DFT results

m-HfO2, H-N pair (H(i)–N(i)), total magnetic moment 1 μB for q = -1 and 0 μB for q = -2, metastable configuration at q = -2 by r2SCAN + one-dimensional multiphonon theory with HSE06 coupling (remark: one charge is never the lowest (negative U); the same atoms are lower as another defect; the host also self-traps holes; from an extrapolated curve; other routes probably dominate; near or past the s-wave limit, so it only shows fast capture; depends on where the coupling is taken; such values missed their lab check badly, and real capture can be far faster) -> σp (direct multiphonon, 300 K, q = -2) 2.7e-14 cm²
GaN, Ge incorporated on the N sublattice (GeN), total magnetic moment 1 μB for q = +4 and 2 μB for q = +3, metastable configuration at q = +4 by HISS + one-dimensional multiphonon theory with HSE06 coupling (remark: it has rearranged away from the named sites; one charge is never the lowest (negative U); the same atoms are lower as another defect; the spin is unsure; a lower electronic state was found; one vibration describes it poorly; the repulsion is overstated; such values missed their lab check badly, and real capture can be far faster) -> σp (direct multiphonon, 300 K, q = +3) 2.2e-21 cm²